DFT results

HSE06 hybrid DFT predicts that the (001) surface of SrYCuSe3 [P21/m] (8.7 Å film) has an IP of 5.3 eV. DFT-LDA gives CaPbCu₂As₂F₂ [Imma] (remark: doubtful: it includes the strain energy of another functional's geometry) a ΔE_mix vs. P4/nmm CaCuAsF and P4/nmm PbCuAsF of 1.207 meV/atom. vdW-DF2 predicts that the (112̄0) surface plane of hcp Sn [P6₃/mmc] (10.1 Å film) has a computed bandgap of 0.0 eV. As measured, bulk Sn (α (gray tin), Fd-3m) has a band gap of 0.0 eV (zero-gap). r²SCAN+D3(BJ)-ATM predicts that Va_Ag (q = 0) (next to 3 Ag, 8 Ca and 3 Rh) in Ca₄RhAg₃ [R3̄m] (32-atom cell, from the pure elements) has a formation energy E_f of 0.5 eV. LAK gives KHI₂ [I4/mcm] a computed lowest direct bandgap of 4.199 eV. r2SCAN meta-GGA predicts that KRbU2O6 [Fm-3m] has an aggregate compressional wave velocity VP of 5.825 km/s, a vt (polycrystal) of 3.209 km/s and a θD^el of 421.9 K. HISS gives MgSnSb [P1] a computed E_LUMO − E_HOMO of 0.066 eV. r2SCAN meta-GGA predicts that the (001) surface plane of B1 NaCl (14.0 Å film) has a computed lowest direct bandgap of 5.968 eV. Measurements on bulk NaCl (Fm-3m) find a band gap of 8.7 eV (single crystal, direct). HSE06 hybrid DFT gives a free-standing 2D crystal of In₃Ga₃STe₅ a lattice parameter a of 4.131 angstrom, a b-axis lattice constant of 24.18 angstrom and a vertical height h between the lowest and highest atoms of 5.460 angstrom. HSE06+D3(BJ) predicts that Va_Mo (q = 0) (site 1 of 3) in Mo₃VS₅Se₃ [P3m1] (36-atom cell, from the pure elements) (remark: doubtful: it includes the strain energy of another functional's geometry) has a formation energy E_f of 7.0 eV. PET-MAD-S 1.6 (machine-learned potential) predicts that a neutral As vacancy (site 2 of 4) in In6GaAs7 [I-4m2] (28-atom cell, from the pure elements) has a formation energy E_f of 2.6 eV. SevenNet-l3i5 (machine-learned potential) gives La₂GaTe [Cmcm] (remark: without LO-TO splitting) a highest-frequency Γ mode without LO–TO splitting of 130 cm^-1.